Calculated properties

harmonic transition-state theory on optB88-vdW//rev-vdW-DF2 predicts that the reaction Ru(PhEt)* → Ru(cyclo[C(CH2CH2)CHCHCHCHCH])* + H* on Ru(10-15) (PhEt: ethylbenzene) (remark: the same calculation in rev-vdW-DF2 missed its lab check on barriers) has a log10 k_fwd (s⁻¹) at 200 °C of 9.0, a log10 k_fwd (s⁻¹) at 300 °C of 9.6, a log10 k_fwd (s⁻¹) at 400 °C of 10.1 and a log₁₀(k_−1/s⁻¹), reverse step, per site with θ = 1 for each reacting adsorbate, T = 300 °C of 5.9. harmonic transition-state theory on r2SCAN+rVV10//rev-vdW-DF2 predicts that the reaction Ir(EtCp)(cod)* + O* → Ir(cyclo[C(CHCH3)CHCHCHCH])(cod)* + OH* on Ir(111) (cod: 1,5-cyclooctadiene) (remark: the same calculation in rev-vdW-DF2 missed its lab check on barriers) has a log10 of the forward rate constant in site⁻¹ s⁻¹ at 200 °C and unit coverages of 0.5, a log10 of the forward rate constant in site⁻¹ s⁻¹ at 300 °C and unit coverages of 2.8, a log10 of the forward rate constant in site⁻¹ s⁻¹ at 400 °C and unit coverages of 4.5 and a log₁₀(k_−1/s⁻¹), reverse step, per site with θ = 1 for each reacting adsorbate, T = 300 °C of -22.7. harmonic transition-state theory on optB88-vdW//rev-vdW-DF2 gives the dissociation of adsorbed CH₂CCHCH into adsorbed CH₂CCHC and H on Rh(111) (remark: the same calculation in rev-vdW-DF2 missed its lab check on barriers) a log10 k_fwd (s⁻¹) at 200 °C of 7.9, a log10 k_fwd (s⁻¹) at 300 °C of 8.8, a log10 k_fwd (s⁻¹) at 400 °C of 9.4 and a log₁₀(k_−1/s⁻¹), reverse step, per site with θ = 1 for each reacting adsorbate, T = 300 °C of 8.4. harmonic transition-state theory on r2SCAN+rVV10//rev-vdW-DF2 predicts that the reaction MoO(acac)* → MoO* + acac* on Mo(110) (acac: acetylacetonate) (remark: the same calculation in rev-vdW-DF2 missed its lab check on barriers; the barrier may be far too high, as the path may not begin at the reactant's lowest pose) has a log10 k_fwd (s⁻¹) at 200 °C of 1.8, a log10 k_fwd (s⁻¹) at 300 °C of 3.7, a log10 k_fwd (s⁻¹) at 400 °C of 5.1 and a log₁₀(k_−1/s⁻¹), reverse step, per site with θ = 1 for each reacting adsorbate, T = 300 °C of 8.4. harmonic transition-state theory on optB88-vdW//rev-vdW-DF2 gives the reaction Mo(NH)I2* → MoI2* + NH* on Mo/N-terminated β-Mo2N(001) (remark: the same calculation in rev-vdW-DF2 missed its lab check on barriers; the program warned about an electronic state) a log10 k_fwd (s⁻¹) at 200 °C of 4.1, a log10 k_fwd (s⁻¹) at 300 °C of 5.6, a log10 k_fwd (s⁻¹) at 400 °C of 6.6 and a log₁₀(k_−1/s⁻¹), reverse step, per site with θ = 1 for each reacting adsorbate, T = 300 °C of 6.9. harmonic transition-state theory on r2SCAN+rVV10//rev-vdW-DF2 gives bond scission in CH₃C(CH)(CH₃)N* yielding CH₃C(CH)CH₃* + N* on hexagonal MoSi₂(10-11) terminated by Si atoms (remark: the same calculation in rev-vdW-DF2 missed its lab check on barriers) a log10 k_fwd (s⁻¹) at 200 °C of 3.4, a log10 k_fwd (s⁻¹) at 300 °C of 5.2, a log10 k_fwd (s⁻¹) at 400 °C of 6.5 and a log₁₀(k_−1/s⁻¹), reverse step, per site with θ = 1 for each reacting adsorbate, T = 300 °C of 8.5. harmonic transition-state theory on optB88-vdW//rev-vdW-DF2 gives dissociation of adsorbed C₂H₄ into 2 adsorbed CH₂ on the Si/Ti-terminated Ti₅Si₃(0001) surface (remark: the same calculation in rev-vdW-DF2 missed its lab check on barriers; the program warned about an electronic state) a log10 k_fwd (s⁻¹) at 200 °C of 0.8, a log10 k_fwd (s⁻¹) at 300 °C of 3.1, a log10 k_fwd (s⁻¹) at 400 °C of 4.6 and a log10 γ at 300 °C, γ = reaction probability per gas-surface collision of 0.0. harmonic transition-state theory on r2SCAN+rVV10//rev-vdW-DF2 gives the reaction C2H6* → 2 CH3* on Si/Ti-terminated C54-TiSi2(131) (axes a < b < c) (remark: the same calculation in rev-vdW-DF2 missed its lab check on barriers) a log10 k_fwd (s⁻¹) at 200 °C of -10.7, a log10 k_fwd (s⁻¹) at 300 °C of -6.8, a log10 k_fwd (s⁻¹) at 400 °C of -4.0, a log₁₀(k_−1/s⁻¹), reverse step, per site with θ = 1 for each reacting adsorbate, T = 300 °C of -6.3 and a log10 γ at 300 °C, γ = reaction probability per gas-surface collision of -16.4. harmonic transition-state theory on optB88-vdW//rev-vdW-DF2 gives the reaction Al(CH3)2ClF* → Al(CH3)2Cl* + F* on Al/Ir-terminated IrAl(110) (remark: the same calculation in rev-vdW-DF2 missed its lab check on barriers) a log10 k_fwd (s⁻¹) at 200 °C of 3.5, a log10 k_fwd (s⁻¹) at 300 °C of 5.3, a log10 k_fwd (s⁻¹) at 400 °C of 6.5 and a log₁₀(k_−1/s⁻¹), reverse step, per site with θ = 1 for each reacting adsorbate, T = 300 °C of 5.9.